Simulation summary

Ti$_{4}$N [Cmmm] was studied in r2SCAN+rVV10, where its calculated band gap equals 0.00 eV.

Zr$_{2}$SiN [P6$_{3}$/mmc] was studied in r²SCAN, where its calculated band gap equals 0.00 eV.

Sc$_{3}$VO$_{6}$ [Ia-3] was studied in HSE, where its calculated band gap equals 3.18 eV.

Within r2SCAN+rVV10, Cs$_{2}$S$_{3}$ [Cmc2$_{1}$] is found to have a calculated band gap of 1.62 eV.